## CH3CH2CH3/TiSi(210) (Si termination, lattice parameters b < c < a)
detailed balance with unit sticking on rev-vdW-DF2 results
remark: this method missed its lab check on binding energies
log10 k_des (s⁻¹) at 200 °C: 11.3
log10 k_des (s⁻¹) at 300 °C: 12.0
log10 k_des (s⁻¹) at 400 °C: 12.4

## the reaction Ru(CH2CHCHCH2)(PhEt)* → Ru(cyclo[C(CHCH3)CHCHCHCHCH])(CH2CHCHCH2)* + H* on Ru(0001) precovered with 7.5 NH per nm², 1.59 nm² cell, PhEt: ethylbenzene
harmonic transition-state theory on r²SCAN+rVV10//rev-vdW-DF2 results
remark: the same calculation in rev-vdW-DF2 missed its lab check on clean surfaces' barriers; may be too fast, as any rise to the separated fragments isn't counted
log10(k1/s⁻¹), forward step, T = 200 °C: 6.1
log10(k1/s⁻¹), forward step, T = 300 °C: 7.3
log10(k1/s⁻¹), forward step, T = 400 °C: 8.1
log10(sr) at 300 °C, with sr the reactive sticking coefficient without blocking by the layer: 0.0

## GaN, F-P pair (F(i)–P(N)), charge 0, spin 1/2, about Cs symmetry, nucleus: Ga with 3 N at 1.94 Å and 1 P at 2.25 Å, 2.25 Å from the atom with the most spin, mean of 2 alike
HSE06 results
remark: this charge is never the stable one; the isotropic part lacks core polarization
smallest-magnitude principal value of the ⁶⁹Ga hyperfine tensor: -6.50 MHz
⁶⁹Ga principal hyperfine coupling constant (second largest in magnitude): -14.4 MHz
largest-magnitude principal value of the ⁶⁹Ga hyperfine tensor: -15.2 MHz

## (111)-oriented germanium in which every top surface atom carries one F atom, etch step (*Ge)3GeF + HF(g) → (*Ge)2GeF2 + *GeH (HF breaking the Ge-Ge back bond), simulation cell of 1.25 nm²
r²SCAN+rVV10 results
remark: this method missed its lab check on barriers
forward barrier from the adsorbed state: 1.86 eV
energy barrier for the reverse reaction: 1.00 eV
effective barrier (largest energy rise from an earlier to a later state along the pathway): 1.86 eV

## zinc blende SiGe, Cu incorporated on the Si sublattice (Cu(Si)), ordered alloy, lowest-energy configuration for each charge state
HSE06 results
remark: the spin is unsure; not checked against measurements
E(0/−1) - E_VBM: 0.30 eV
rate of change with pressure of ET − EV for the (0/-1) level: -10 meV/GPa
∂(E_CBM − ε(0/-1))/∂P: -7 meV/GPa

## the reactant complex of the gas-phase ligand exchange Ru(Me-amd)2(CO)2 + Al(CH3)3 → Ru(Me-amd)(CH3)(CO)2 + Al(Me-amd)(CH3)2, singlet; Me-amd: N,N'-dimethylacetamidinate
ωB97X-D3(BJ) results
interatomic distance R(Ru-N) for the bond cleaved during the reaction: 2.08 Å
Mayer bond order of the Ru–N bond broken in the reaction: 0.85
interatomic distance R(Al-C) for the bond cleaved during the reaction: 1.98 Å
Mayer bond order of the Al–C bond broken in the reaction: 1.07
Ru-C bond distance (bond that forms during the reaction): 3.91 Å
Mayer bond order (MBO) of the Ru–C bond created during the reaction: 0.00

## Si40O70 model of amorphous SiOₓ with x = 1.75, reaction Si-Si + HF → Si-F + H-Si of one molecule with one Si-Si bond, at one 2.32 Å bond picked as typical, with the attacked Si bonded to 3 O and 1 Si, and the leaving Si to 2 O and 2 Si at angles of 106°, 106° and 117° to the bond, at the transition state
r²SCAN+rVV10 results
remark: the glass is a bond-switching model; other bonds change too
imaginary normal-mode frequency with the remainder of the glass matrix immobilized: 893 cm-1
interatomic distance between the attacked and leaving silicon atoms: 2.66 Å
d(Si–F) between the attacked atom and the F from the molecule: 2.10 Å
F–H distance (F from the molecule, H the transferred atom): 1.28 Å
leaving Si–transferred H separation: 1.72 Å

## gas-phase dissociation GeEtCl3⁺ → GeCl3⁺ + C2H5
ωB97M-V//ωB97X-D3(BJ) results
remark: not checked against measurements
dissociation energy at 0 K: 1.59 eV

## gas-phase dissociation MoO2(NEt2)⁻ → MoO(NEt2) + O⁻
ωB97M-V//ωB97X-D3(BJ) results
remark: not checked against measurements
dissociation energy at 0 K: 6.65 eV

## fluorinated (110) face of rutile-phase SnO2 carrying 9.3 fluorine atoms per square nanometer, reaction Sn* + 4 F* + 2 Hhfac(g) → Sn vacancy + SnF2(hfac)2(g) + 2 HF(g) at a top Sn atom (originally bonded to 5 O and 1 F), surface area of 1.29 nm² per cell
ωB97M-V//r²SCAN+rVV10 results
remark: r2SCAN+rVV10 missed its lab check on which materials etch; sensitive to the slab's thickness
ΔE_rxn per atom removed (overall reaction): 5.19 eV

## the reaction CHNH2* → CHNH* + H* on Si/Ti-terminated Ti5Si3(0001)
RPBE//rev-vdW-DF2 results
remark: not checked against measurements; the program warned about an electronic state; its magnetic state may differ from rev-vdW-DF2's
reaction energy E_rxn, non-interacting separate adsorbates: -1.50 eV

## amorphous SiO2 surface with an OH density of 4.1 nm⁻², reaction [C11H19O2]* + Mo(CO)6 → [C11H19O2]Mo(CO)5* + CO at a full inhibitor layer of 2,2,6,6-tetramethyl-3,5-heptanedione (enol) (bound by Hthd + OH* → C11H19O2* + H2O; 1.4 per nm²), less one molecule per cell,, 1.45 nm² supercell, gas pressure 10 Pa
transition-state theory on r²SCAN+rVV10 results
remark: not checked against measurements; from a constrained structure, not a true saddle; one patch of a glass that a learned potential made; the slab has a lower form; with estimated vibrations
lg(A/s⁻¹) for the forward reaction of the adsorbed reactant, T = 250 °C: 12.1
log10 of the rate constant from the adsorbed state in s⁻¹ at 250 °C: -13.6

## Si–O bond cleavage in Si(OSiH3)2F-OSiH3 (a cluster model of SiO2) by H2O2 in aqueous solution with the reagent's O–O bond left intact, extra explicit waters: 3, etchant: 1 M, mechanism: associative
ωB97M-V/SMD//B3LYP-D4 results
remark: this method missed its lab check; in ωB97M-V/SMD it lies below a neighboring minimum, so is no barrier from that side
activation free energy ΔG‡ from the isolated reactants to TS1 at 25 °C (H transfer with formation of the Si-O bond): 54.7 kJ/mol

## polar Pca2₁ Hf0.5Zr0.5O2 containing Sc on 6.25% of cation sites together with compensating O-site vacancies on 1.56% of O sites, ε = +2% (biaxial), (111) film, Hf15Zr15Sc2O63 SQS supercell, uniform P reversal, spacer and polar layers trading places
LDA results
remark: not checked against measurements
polarization reversal barrier: 29.9 meV per formula unit
total energy change on polarization reversal with the dopant configuration frozen: 6.7 meV per formula unit
Ps = ΔP/2 along the c axis: 47.3 μC cm⁻²

## Al2O3 on cation-terminated In0.5Ga0.5As(001), Al atom (bonded to 5 O at 1.79 to 1.96 Å; 1.8 Å into the amorphous Al2O3 from the interface) in a stack
HSE06 results
remark: one small model of the interface; the alloy is an ordered stand-in
ground-state Al partial charge from intrinsic atomic orbitals: 1.31 e

## amorphous phase of In-Ga-Zn-O with 2:1:1 cation stoichiometry, Ga atom (bonded to 4 O at 1.82 to 1.91 Å) (the higher in coupling of 2 such), defect-free quenched configuration #1
LAK on r²SCAN geometries results
remark: such values missed their lab check; a learned potential made the glass
nuclear quadrupole coupling constant C_Q of ⁷¹Ga: 20.7 MHz

## bare W(100) slab, one impact of a neutral 15 eV He atom, incident along the normal, on a line that passes 1.87 Å from W at the top and 0.60 Å from W 1.5 Å below the top, slab at 0 K
r²SCAN molecular dynamics results
remark: not checked against measurements; one trajectory, not a mean
number of substrate bonds left broken: 0.00

## H-covered 4H-SiC(000-1), reaction SiH2(g) + H* → SiH3* (insertion in a surface bond) at a surface C atom, A = 0.98 nm² per surface cell
HSE06-D3(BJ)//r²SCAN+rVV10 results
remark: not checked against measurements; a structure isn't fully relaxed
transition state energy with respect to the isolated reactants: -0.06 eV

## amorphous Al2O3 with 7.2 OH per nm², reaction [C4H9O3P]H* + MoF6 → [C4H9O3P]MoF5* + HF at a full inhibitor layer of butylphosphonic acid (bound by BuPO3H2 + OH* → PC4H10O3* + H2O; 5.4 per nm²), less one molecule per cell,, 1.11 nm² cell, gas at 10 Pa
transition-state theory on rev-vdW-DF2//r²SCAN+rVV10 results
remark: not checked against measurements; from a constrained structure, not a true saddle; one patch of a glass that a learned potential made; the reference layer relaxed to a lower form; the slab has a lower form; with estimated vibrations
activation energy of the reaction from the adsorbed state, from the local Arrhenius slope at 400 °C: 0.62 eV
log10 of the rate constant from the adsorbed state in s⁻¹ at 400 °C: 5.2
log10 of the reactive uptake coefficient at 400 °C: -6.4

## amorphous Si36F8O68 representing fluorosilicate glass (SiOF) with 7 at.% F, reaction Si-F + HF → Si-F + HF of one molecule with one Si-F bond, at one 1.59 Å bond picked as typical, with the attacked Si bonded to 1 F and 3 O, and the leaving F to 1 Si, with the molecule beside it, before it reacts
r²SCAN+rVV10 results
remark: the glass is a bond-switching model
Si(attacked)–F(leaving) distance: 1.59 Å
d(Si–F) between the attacked atom and the F from the molecule: 4.32 Å
F–H distance (F from the molecule, H the transferred atom): 0.94 Å
leaving F–transferred H separation: 4.42 Å

## TiN(100) slab, initially bare, with Br surface coverage of 11.2 atoms per square nanometre, reaction 1/2 Br2(g) → Br(surface), surface area of 0.71 nm² per cell
RPBE//r²SCAN+rVV10 results
remark: not checked against measurements; a rebuilt layer, which a real surface needn't reach
mean energy of reaction for building up this coverage from zero: -1.05 eV
incremental reaction energy, averaged from 8.4 per nm² up to this coverage: -0.84 eV

## VSi2 (No. 180), Ge incorporated on the vanadium sublattice (Ge(V))
r²SCAN results
relaxation volume in a 243-site supercell: 8.1 Å3
shortest defect–Si distance: 2.52 Å
off-centre displacement of the Ge defect atom from its site: 0.37 Å
Bader charge of the Ge defect atom: -0.16 e

## amorphous indium-zinc oxide (1:2 In:Zn), O atom (bonded to 4 Zn; 3.07 Å from the defect) at interstitial H (charge -1; as a hydroxyl; nearest metals In at 2.6 Å, Zn at 2.7 Å, In at 2.8 Å, Zn at 2.8 Å and Zn at 2.9 Å)
r²SCAN results
remark: not checked against measurements; a learned potential made the glass; metals trap two of the electrons, and in HSE06 such forms are almost never as stable as charge +1; includes a lasting rearrangement of the glass; without the cell's charged background, about 0.2 eV higher per unit of positive charge; with the core hole its sign may differ
initial-state oxygen 1s core-electron binding energy minus its mean value in the film without defects: -0.56 eV
initial-state chemical shift of the O 1s XPS binding energy from the same atom's defect-free value: 0.01 eV

## amorphous phase of In-Ga-Zn-O with 3:1:2 cation stoichiometry, O atom (neighbours Ga at 1.83 Å (which has 5 O), In at 2.08 Å (4 O), In at 2.18 Å (6 O); 3.08 Å from the defect) at an O vacancy (charge +1; the missing O was bonded to 4 In; nearest metals In at 1.9 Å, In at 2.2 Å, In at 2.3 Å, In at 2.4 Å and Ga at 3.4 Å)
LAK on r²SCAN geometries results
remark: a learned potential made the glass; it may ionize in a larger cell
integrated s spin density within the atom's PAW sphere: 0.005 electrons
p-projected spin density integrated over the atomic PAW sphere: 0.068 electrons

## gas-phase dissociation ReO(NMe2) → ReO + NMe2
CCSD(T)//ωB97X-D3(BJ) results
remark: not checked against measurements; some of this molecule's thresholds have a large triples correction; a ground state's spin is unsure; lacks the spin-orbit correction
ΔE_diss(0 K): 3.90 eV

## surface reaction Cu(CH3)* + H* = Cu* + CH4* on the (111) facet of Cu
harmonic transition-state theory on r²SCAN+rVV10//rev-vdW-DF2 results
remark: the same calculation in rev-vdW-DF2 missed its lab check on barriers; the saddle is only one stage's, and another may be higher; DFT didn't follow the whole path
log10(kf/s⁻¹) at 200 °C, per site at unit coverages: 4.8
log10(kf/s⁻¹) at 300 °C, per site at unit coverages: 6.3
log10(kf/s⁻¹) at 400 °C, per site at unit coverages: 7.3
log10(k_rev/s⁻¹) at 300 °C, per site at unit coverages: 2.3

## titanium-doped tetragonal-phase Hf0.5Zr0.5O2 (P42/nmc), doping level 6.25% of cation sites, on a (111) polar-phase template at 0% epitaxial strain, in its own energetically favored orientation, one Hf15Zr15Ti2O64 quasirandom configuration
r²SCAN+rVV10 results
remark: the tetragonal cell is distorted, and is tetragonal only on average
Born effective charge Z* of Ti (average): 5.15 e
Born effective charge Z* of Hf (average): 5.31 e
Born effective charge Z* of Zr (average): 5.38 e
Born effective charge Z* of O (average): -2.67 e

## wurtzite GaN alloyed with Lu at 8.33% of the cation sites, film orientation (0001), biaxial strain 0%, one Ga44Lu4N48 SQS, switching path: uniform, via layered hexagonal
LDA results
remark: the same calculation in r2SCAN+rVV10 missed its lab check; real films switch at far lower fields
forward-switching intrinsic Ec, from the steepest gradient of the energy–polarization path: 41.7 MV/cm
intrinsic coercive field for backward switching, from the steepest slope of the energy path: 41.7 MV/cm

## gas-phase dissociative ionization e⁻ + GeMe3(CF3) → GeMe3⁺ + CF3 + 2 e⁻
r²SCAN-D4//ωB97X-D3(BJ) results
remark: not checked against measurements
0 K thermochemical threshold energy: 9.66 eV

## polar orthorhombic (Pca21) Hf0.5Zr0.5O2 with Mg on 3.12% of the cation sites and compensating vacancies on 1.56% of the O sites, (111) film at -1% biaxial strain, one quasi-random Zr16Hf15MgO63 cell, single domain, axis 1 the long one and 3 along the polarization as counted from fluorite
LDA results
remark: not checked against measurements
d33,f along the film normal: -2.05 pm/V

## Cl atom transfer from adsorbed SiClI3 to the Si-terminated C54-TiSi2(111) surface, leaving SiI3*
optB88-vdW//rev-vdW-DF2 results
remark: the same calculation in rev-vdW-DF2 missed its lab check; only an estimate, as no saddle converged
transition-state energy relative to the adsorbed reactant: 0.40 eV
TS energy vs. gas-phase reactant: -0.41 eV

## B in place of one Ni atom 1.6 Å below the Ni/Si-terminated NiSi(010) surface, axes b < a < c, B relaxes off the site
rev-vdW-DF2 results
remark: this method missed its lab check on pure metals
substitutional formation energy E_f (μ_B from gaseous BH3 minus 3/2 H2, μ_Ni from ferromagnetic solid Ni): 1.17 eV
E_segr from a like site at 5.0 Å depth to this site (negative if exothermic): -0.61 eV